Calculated properties

formula	case	theory	remark	reactive adsorption energy from the gas (negative if exothermic) [eV]
SiCl4 adsorbed on bare Si(111), with adatoms and rest atoms (2×2)	coverage 0.65 per nm², reacted: split into SiCl3 (on Si) and Cl (on Si), 1 Si-Cl bond opened	HSE06-D3//r2SCAN+rVV10	the same calculation in r2SCAN+rVV10 missed its lab check; other products may be lower	-2.72
SiCl2 on the (101) face of low-cristobalite SiO2 bearing 4.9 single silanol groups per nm²	coverage 0.61 per nm², reacted: SiOHCl2 (with OH from the surface, on Si)	HSE06-D3//r2SCAN+rVV10	the same calculation in r2SCAN+rVV10 missed its lab check; other products may be lower	-1.96
AlCl3 adsorbed on the hydroxylated monoclinic HfO2 (001) surface (7.6 bridging OH/nm²)	coverage 0.95 per nm², reacted: split into AlCl2 (on Hf and O) and Cl (on Hf), 1 Al-Cl bond opened	HSE06-D3//r2SCAN+rVV10	not checked against measurements; counts from the monomer, though the vapour can be largely dimers; other products may be lower	-3.52